Computed values

We ran r2SCAN ΔSCF on r2SCAN+rVV10 geometries on an F atom (bonded to C, and to Hf of the surface) of intact adsorbed hexafluoroacetylacetone (enol) on amorphous HfO2 with 6.7 OH per nm² (coverage 0.84 per nm²) (remark: not checked against measurements; one small patch, and a learned potential made the glass; at best metastable, as a reacted form is lower; a bond of the surface opens) and found that its F 1s XPS chemical shift from F in the 1.32 Å F–C bond of gas-phase hexafluoroacetylacetone (Hhfac) is -1.19 eV, its initial-state part of the F 1s shift (relative to F bonded to C in gaseous Hhfac, 1.32 Å from its heavy neighbour) is 0.22 eV and its final-state (screening) part of the F 1s shift (relative to F bonded to C in gaseous Hhfac, 1.32 Å from its heavy neighbour) is -1.41 eV.
When an F atom (bonded to Ti) of intact adsorbed TiF4 on bare RuAl(110) (coverage 1.00 per nm²) is calculated with r2SCAN ΔSCF on r2SCAN+rVV10 geometries (remark: not checked against measurements), the chemical shift of the fluorine 1s binding energy relative to fluorine bonded to titanium in TiF4 vapour, corrected by adding the work function of the adsorbate-free surface is -4.14 eV, the F 1s initial-state shift vs. Ti-bound F in TiF4(g), adsorbate-free surface work function added is -1.55 eV and the final-state contribution to the F 1s core-level shift relative to F bonded to Ti in gas-phase TiF4, with the work function of the adsorbate-free surface added is -2.59 eV.